Calculated properties

r2SCAN on HSE06 geometries predicts that O-site C (C_O) in rock-salt magnesium monoxide (charge +2, spin 1, about C2v symmetry, nucleus: Mg with 6 O at 2.02 to 2.38 Å, 3.18 Å from the atom with the most spin, mean of 2 alike) (remark: this charge is never the stable one) has a quadrupole coupling eQVzz/h of ²⁵Mg of 6.84 MHz and a net spin on the atom (in its Voronoi cell) of 0.007 electrons.